zinc-blende GaAs (F-43m), C on As's site next to a vacancy of As, net spin 1 μB at charge -1 and 0 μB at charge -2 by HISS (remark: one charge is never the lowest (negative U); the pair isn't bound at some charges) → mass-weighted displacement ΔQ between the charge states (-1/-2) 9.97 amu^½ Å, largest displacement of an atom between the charge states (-1/-2) 0.72 Å